Computed values

Sn substituting for Ni at the Σ3 (111)[1-10] symmetric tilt grain boundary in CsCl-type NiAl, one solute atom per 0.57 nm²
functional: RPBE
remark: not checked against measurements
min E_seg vs. substitutional solute in bulk NiAl (E_seg < 0: segregation favored): -1.23 eV